Calculated properties

bare W(110), MoO2Br2 adsorbed on a full inhibitor layer of (dimethylamino)trimethylsilane (bound by SiMe3(NMe2) → SiC5H14N* + ½ H2; 2.0 per nm²), less one molecule per cell,, 1.48 nm² cell by r2SCAN+rVV10 -> shortest distance from the molecule's Br to the surface's W 2.66 Å, shortest distance from the molecule's O to the surface's W 1.87 Å, shortest distance from the molecule's Mo to the surface's W 2.57 Å, height of the precursor's Mo above the undisturbed layer's top heavy atom -2.5 Å, net Bader charge of the adsorbed molecule -1.57 e
amorphous SiO2 with 4.1 OH per nm², reaction O-H* + Ru(EtCp)2 → O-Ru(EtCp)* + EtCpH (Ru(EtCp)2 = bis(ethylcyclopentadienyl)ruthenium) at a full inhibitor layer of (dimethylamino)dimethyl(octyl)silane (bound by SiMe2(nOct)(NMe2) + H* → SiC10H23* + C2H7N; 2.8 per nm²), 1.45 nm² cell by r2SCAN+rVV10 (remark: not checked against measurements; from a constrained structure, not a true saddle; one patch of a glass that a learned potential made; the slab has a lower form) -> transition-state energy (relative to the separated reactants) 6.64 eV, activation barrier (from the adsorbed state) 7.71 eV
bare noncrystalline HfO₂, tricarbonyl(trimethylenemethane)ruthenium adsorbed on a full inhibitor layer of aniline (bound by aniline → C6H6N* + H*; 1.7 per nm²), less one molecule per cell,, simulation cell cross-section 1.19 nm² by r2SCAN+rVV10 (remark: one patch of a glass that a learned potential made; the reference layer relaxed to a lower form) -> shortest distance from the molecule's O to the surface's Hf 2.35 Å, height of the precursor's Ru above the undisturbed layer's top heavy atom 0.3 Å, net Bader charge of the adsorbed molecule 0.00 e
pristine Ru(0001), reaction [C6H8]H* + RuO4 → [C6H8]ORuO2(OH)* at a full inhibitor layer of 1-hexyne (bound by BuCCH → C6H9* + ½ H2; 6.3 per nm²), simulation cell cross-section 1.57 nm² by rev-vdW-DF2//r2SCAN+rVV10 (remark: not checked against measurements; an unconfirmed saddle; the adsorbed precursor is ionized, so this holds only at about one per cell) -> activation barrier (from the adsorbed state) 1.22 eV